WPt6Ag (space group No. 123), neutral tungsten vacancy, 32-atom simulation cell, with respect to the elemental phases by MS-B86bl -> formation energy 1.9 eV
BaAuIn2Ge (space group I4mm), neutral In-on-Au antisite, 25-atom cell, from the pure elements by AM05 (remark: doubtful: it includes the strain energy of another functional's geometry) -> formation energy 0.8 eV
La2Ga2Sn (space group No. 127), neutral antisite lanthanum on the gallium sublattice, 30-atom simulation cell, with respect to the elemental phases by HSE06 (remark: doubtful: it includes the strain energy of another functional's geometry) -> formation energy 2.3 eV
Ga4PAs3 (space group No. 156), neutral antisite phosphorus on the arsenic sublattice (site 2 of 6), 48-atom simulation cell, with respect to the elemental phases by r2SCAN -> formation energy -0.1 eV
Ta4NbVN6 (space group No. 174), neutral antisite vanadium on the tantalum sublattice (site 3 of 3), 36-atom simulation cell, with respect to the elemental phases by optB86b-vdW (remark: doubtful: it includes the strain energy of another functional's geometry) -> formation energy 0.7 eV
AgIn2Ga9 (space group P4/mmm), neutral In vacancy, 24-atom cell, from the pure elements by HSE06 (remark: doubtful: it includes the strain energy of another functional's geometry) -> formation energy 0.4 eV
Sc8InS4 (space group No. 87), neutral sulfur vacancy, 26-atom simulation cell, with respect to the elemental phases by r2SCAN -> formation energy 4.5 eV
CaLaAgSe3 (space group No. 63), neutral antisite selenium on the silver sublattice, 36-atom simulation cell, with respect to the elemental phases by PBEsol (remark: doubtful: the cell's symmetry or starting geometry may have kept it from a lower structure) -> formation energy 1.6 eV
Hf6Zr2N (space group Fm-3m), neutral Hf vacancy, 36-atom cell, from the pure elements by LDA (remark: doubtful: it includes the strain energy of another functional's geometry) -> formation energy 2.9 eV
Cs3KCl4 (space group Cmmm), neutral K vacancy, 32-atom cell, from the pure elements by PBEsol -> formation energy 5.1 eV
Au4In3Sb (space group No. 139), neutral gold vacancy (next to 5 In and 1 Sb), 32-atom simulation cell, with respect to the elemental phases by HSE06 (remark: doubtful: it includes the strain energy of another functional's geometry) -> formation energy 0.5 eV
CdZn2STe2 (space group No. 21), neutral tellurium vacancy, 24-atom simulation cell, with respect to the elemental phases by r2SCAN -> formation energy 2.1 eV
KAlSiO4 (space group No. 82), neutral native silicon interstitial, 28-atom simulation cell, with respect to the elemental phases by PET-OMat-S+D3(BJ) (machine-learned potential) -> formation energy 4.4 eV
WCu4 (space group No. 6), neutral antisite copper on the tungsten sublattice (14-fold site), 30-atom host supercell, Cu-rich regime by BEEF-vdW (remark: doubtful: it includes the strain energy of another functional's geometry) -> formation energy 0.7 eV
Y5Hf3N8 (space group No. 166), neutral native hafnium interstitial, 32-atom simulation cell, with respect to the elemental phases by r2SCAN -> formation energy 11.7 eV
Ba2CuF6 (space group No. 64), neutral fluorine vacancy (3-fold site), 36-atom simulation cell, with respect to the elemental phases by r2SCAN -> formation energy 4.1 eV
Sc4IrZn3 (space group No. 123), neutral iridium vacancy, 32-atom simulation cell, with respect to the elemental phases by HSE06 (remark: doubtful: it includes the strain energy of another functional's geometry) -> formation energy 3.2 eV
Fr2Se3 (space group Cc), neutral Fr vacancy (7-fold site), 30-atom cell, Se-rich by r2SCAN+D4 (remark: doubtful: it includes the strain energy of another functional's geometry) -> formation energy 0.7 eV
W3MoS6Te2 (space group No. 187), neutral antisite molybdenum on the tungsten sublattice (next to 6 Te), 36-atom simulation cell, with respect to the elemental phases by LDA (remark: doubtful: it includes the strain energy of another functional's geometry) -> formation energy -0.6 eV
Mn2CuAs2O8 (space group P-1), neutral O vacancy (site 2 of 4), 26-atom cell, from the pure elements by r2SCAN (remark: doubtful) -> formation energy 2.8 eV
MoPt9In2 (space group No. 123), neutral platinum vacancy (site 3 of 4), 24-atom simulation cell, with respect to the elemental phases by optB88-vdW (remark: doubtful: it includes the strain energy of another functional's geometry) -> formation energy 0.9 eV
In3Al3PAs5 (space group No. 146), neutral indium vacancy, 24-atom simulation cell, with respect to the elemental phases by r2SCAN -> formation energy 3.9 eV
TaWGe2Si2 (space group P4/mmm), neutral Ge vacancy, 24-atom cell, from the pure elements by LDA (remark: doubtful: it includes the strain energy of another functional's geometry) -> formation energy 3.0 eV
In2AlAs3 (space group No. 164), neutral oxygen in an interstitial position, 24-atom simulation cell, with respect to the elemental phases by mBEEF (remark: doubtful: it includes the strain energy of another functional's geometry) -> formation energy -2.2 eV
H2MnSeO5 (space group C2/c), neutral Mn-on-Se antisite, 36-atom cell, from the pure elements by r2SCAN (remark: not the ground state) -> formation energy -2.7 eV
Ba2F2BrI (space group No. 99), neutral native fluorine interstitial, 24-atom simulation cell, with respect to the elemental phases by SevenNet-l3i5 (machine-learned potential) -> formation energy -1.7 eV
BaGeAs2O8 (space group No. 12), neutral oxygen vacancy (site 3 of 3), 36-atom simulation cell, with respect to the elemental phases by PBEsol (remark: doubtful: two programs disagree under PBEsol) -> formation energy 2.8 eV
Y3PtAl3Si2 (space group No. 189), neutral antisite yttrium on the aluminum sublattice, 27-atom simulation cell, with respect to the elemental phases by HSE06 (remark: doubtful: it includes the strain energy of another functional's geometry) -> formation energy 1.4 eV
InSn3Te4 (space group No. 123), neutral indium vacancy, 32-atom simulation cell, with respect to the elemental phases by PBEsol -> formation energy 0.5 eV
Ta6Mo5Co (space group No. 71), neutral molybdenum vacancy (site 3 of 3), 24-atom simulation cell, with respect to the elemental phases by PBEsol -> formation energy 2.9 eV
Ga6P3AsSb2 (space group No. 156), neutral antimony vacancy (site 2 of 2), 36-atom simulation cell, with respect to the elemental phases by mBEEF (remark: doubtful: it includes the strain energy of another functional's geometry) -> formation energy 2.3 eV
Ga7AlP8 (space group No. 8), neutral lithium in an interstitial position, 32-atom simulation cell, with respect to the elemental phases by BLYP (remark: doubtful: it includes the strain energy of another functional's geometry) -> formation energy 0.8 eV